- orthorhombic Cd2ZnSeSTe (space group Imm2): LDA (remark: doubtful: it includes the strain energy of another functional's geometry) E_mix (ref. Cd2ZnS2Te and Cd2ZnSe2Te, both I-4m2) 3.225 meV per atom
- Cd4Zn2Se3STe2 (space group C2): SCAN+rVV10 (remark: doubtful: it includes the strain energy of another functional's geometry) E_mix (ref. Cd2ZnS2Te and Cd2ZnSe2Te, both I-4m2) 1.372 meV per atom